Computed values

r²SCAN+D3(BJ) predicts that α-N in Pa-3 (at 0.5 GPa) (remark: doubtful: the pseudopotential, basis or grid may have caused an error) has a hole mass (harmonic mean over directions) of 7.896 m_e. SevenNet-0 (machine-learned potential) gives Cu2CaS2 in P-3m1, No. 164 a volume of 17 Å³ per atom.